Compound	Space group	System	Functional	Remark	Average outward relaxation of the first-neighbor shell around the defect [angstrom]	Maximum change in position of a host atom [angstrom]
In₃PAs₂	P3m1, No. 156	Vac_{In}⁰ (next to 3 As and 1 P), 24 atoms per supercell	DFT (PBEsol)	-	-0.328	0.341
Pt₂Ni₂GeSi₃	Pm, No. 6	Vac_{Si}⁰ (next to 4 Ni, 2 Pt and 2 Si), 32 atoms per supercell	DFT (PBEsol)	-	0.032	0.131
In2TeSe	Pmn21	neutral In vacancy (site 1 of 4), 32-atom cell	r2SCAN+D3(BJ)	-	-0.351	1.648
Sr₂Sc₂CAs₂	P-6m2, No. 187	Vac_{Sc}⁰ (3-fold site), 28 atoms per supercell	r2SCAN meta-GGA	doubtful: the cell, or its vacuum, may be too small for this result	1.048	2.121
MoSSe	P-6m2, No. 187	Mo_{Se}⁰, 24 atoms per supercell	r2SCAN+rVV10	-	-0.059	0.070
SnGeSi4N8	Pm	neutral Si vacancy (site 3 of 4), 28-atom cell	DFT (PBE)	-	-0.388	1.641
MgFe₂O₄	I4₁/amd, No. 141	Mg_{Fe}⁰, 28 atoms per supercell	DFT (PBEsol)	-	0.055	0.131
ordered Sn₀.₂Si₀.₈C	P3m1, No. 156	Vac_{Si}⁰ (site 2 of 4), 30 atoms per supercell	DFT (PBE)	-	0.347	0.400
Mg2Zn3S4Se	R3m	neutral Zn vacancy (site 3 of 3), 40-atom cell	DFT (PBEsol)	-	0.002	0.087
InGa₄AlN₆	P3m1, No. 156	In_{Ga}⁰ (site 3 of 4), 36 atoms per supercell	DFT (PBE)	-	0.158	0.188
TiVC₂	R-3m, No. 166	Va_{C}⁰, 28 atoms per supercell	r2SCAN meta-GGA	-	0.105	0.134
rocksalt PbSe	Fm-3m, No. 225	Vac_{Se}⁰, 32 atoms per supercell	r2SCAN meta-GGA	-	-0.071	0.071
Ge3SiO8	Immm	neutral O vacancy (site 1 of 3), 36-atom cell	r2SCAN meta-GGA	-	-0.052	0.159
AgH	P3m1, No. 156	Vac_{Ag}⁰, 36 atoms per supercell	DFT (PBEsol)	-	-0.083	0.176
MgZnO2	Pmc21	neutral Mg vacancy, 32-atom cell	r2SCAN meta-GGA	-	0.268	0.542
NbWO₄	P-6m2, No. 187	Vac_{Nb}⁰, 24 atoms per supercell	PBE+D3(BJ)	-	0.038	1.620